## copper (111) (clean starting surface, added bromine coverage 4.6 nm⁻²), recoil ejection of Br from the surface, kick along the outward normal to the Br atom, which has 3 Br-Cu bonds to the surface and lies 0.01 Å below the highest atom, 0.66 nm² cell at 0 K, one trajectory after a recoil of 3.613 eV
r2SCAN molecular dynamics results
mag. moment on the Br (atomic spheres, 17.54 fs): 0.00 μB
mag. moment on the Br (atomic spheres, 38.74 fs): 0.00 μB
mag. moment on the Br (atomic spheres, 64.41 fs): 0.00 μB
mag. moment on the Br (atomic spheres, 90.59 fs): 0.00 μB
mag. moment on the Br (atomic spheres, 126.33 fs): 0.00 μB